Formula; Space group; Case; Functional; Calculated band gap [eV]
NbTe2Ti2; I4/mmm; keeping the Hf2NbTe2 lattice; HSE06+D3(BJ); 0.00
O3ScV; R3c; -; DFT-HSE06; 2.25